Calculated properties

Within r2SCAN+U, V$_{4}$BaO$_{10}$ (P$\bar{1}$, no. 2) is found to have a density of 4.12 g/cm³ and an energy above competing phases of 16 meV/atom.

Within r2SCAN meta-GGA, AgCuTi$_{4}$ (P4/mmm, no. 123) is found to have a shear modulus of 53 GPa and a Young's modulus of 141 GPa.

A (112) slab of cesium oxotetrafluorovanadate(V) (Pnma, no. 62) was studied in r2SCAN meta-GGA, where its surface energy equals 0.14 J/m².

NiMgGe$_{2}$O$_{6}$ (C2/c, no. 15) was studied in r2SCAN+U, where its net moment equals 0.00 μB per atom.

normal spinel magnesium orthostannate was studied in HSE06 hybrid DFT, where its volume equals 11.2 Å³ per atom.

Within r2SCAN meta-GGA, yttrium carbodiimide (C2/m, no. 12) is found to have an electronic permittivity by r2SCAN of 4.21.

T2-Al$_{2}$MgC$_{2}$ was studied in HSE06 with spin-orbit coupling where it matters, over all directions, where its mean electron mass equals 0.37 electron masses.

barium metatantalate (P$\bar{3}$1m, no. 162) was studied in HSE06 hybrid DFT, where its theoretical band gap equals 5.97 eV. In the lab, BaTa2O6 (orthorhombic) shows a band gap of 4.1 eV.

Within r2SCAN meta-GGA, BiMg$_{2}$O$_{6}$P (Cmcm, no. 63) is found to have an energy of formation of -2.50 eV per atom.

Within HSE06 hybrid DFT, AlCdCuS$_{3}$ (C222$_{1}$, no. 20) is found to have a net moment of 0.00 μB per atom.

Tantalum dissolved at low concentration in ZrScN$_{2}$ (P4/mmm, no. 123) was studied in r2SCAN meta-GGA, where its heat of solution of Ta equals -1.31 eV, its heat of solution of Ta at saturation equals 0.68 eV and its change of volume by one atom of Ta equals -4.1 Å³.

Within r2SCAN meta-GGA, AgCu$_{3}$ (P4/nmm, no. 129) is found to have a shear modulus of 34 GPa and a Young's modulus of 94 GPa.

V$_{2}$MnBaLi$_{2}$O$_{8}$ (P$\bar{3}$, no. 147) was studied in r2SCAN+U (remark: the magnetic order is undecided), where its net moment equals 0.00 μB per atom.

La$_{5}$B$_{2}$N$_{6}$ (C2/m, no. 12) was studied in r2SCAN meta-GGA, where its shear modulus equals 72 GPa and its Young's modulus equals 184 GPa.

Within r2SCAN meta-GGA, Sn$_{15}$Rh$_{8}$Nd$_{5}$ (Pm, no. 6) is found to have a density of 9.07 g/cm³, an energy above competing phases of -2 meV/atom and a states at Fermi level of 0.29 per eV per atom.

BeMgSi$_{2}$P$_{4}$ (I$\bar{4}$, no. 82) was studied in r2SCAN meta-GGA, where its theoretical least direct gap equals 1.59 eV.

Within r2SCAN meta-GGA, InIrMg (Pmmm, no. 47) is found to have a bulk modulus of 108 GPa.

Within r2SCAN+rVV10, kieserite (MgSO$_{4}$·H$_{2}$O) is found to have a depth of the self-trapped hole's level of 2.35 eV and a hole self-trapping energy of 0.91 eV.

TmPd6Si4 (P-6m2) was studied in r2SCAN meta-GGA, where its volume equals 15.2 Å³ per atom.

Within r2SCAN+rVV10, Ga$_{5}$Mg (P6/mmm, no. 191) is found to have an energy of formation of 0.14 eV per atom.

Within r2SCAN meta-GGA, Zn$_{7}$HgTe$_{8}$O$_{32}$(021) surface (C2, no. 5) is found to have a surface energy of 0.74 J/m².

GaZn$_{2}$CuTe$_{4}$ (I$\bar{4}$2m, no. 121) was studied in r2SCAN+rVV10, where its theoretical band gap equals 1.16 eV.

Within r2SCAN+rVV10, La5Bi2Sb2 (Cmce) is found to have a density of 7.40 g/cm³, an energy above competing phases of 41 meV/atom, a cohesive energy of 4.78 eV/atom and a states at Fermi level of 0.88 per eV per atom.

A neutral nitrogen monovacancy (VN) in bixbyite-type Zr$_{2}$ON$_{2}$ (Ibca, no. 73) (N-rich) was studied in r2SCAN meta-GGA, where its defect formation energy equals 3.92 eV.